## FeO (C2/c)
r2SCAN+U results
bulk modulus B: 162 GPa
experimental value: FeO (wüstite, Fm-3m): bulk modulus = 154 GPa (298 K, Drickamer press XRD compression)